DFT results

* SrCa3AgPd3 (space group Pmm2, #25): DFT (PBEsol) (remark: doubtful) mixing enthalpy with respect to P4/mmm SrCa3Pd4 and P4/mmm SrCa3Ag4 -12.10 meV/atom